Calculations on rhombohedral TlClO3 (thallium chlorate) (R3m) with r²SCAN yield a calculated least direct gap of 4.92 eV and a calculated band gap with spin-orbit coupling of 4.59 eV.
With r²SCAN, we obtain for rhombohedral PuScNa2O6 (R-3) a hole mass (in the ab plane) of 3.2 m_e and a hole mass (along c) of 3.3 m_e.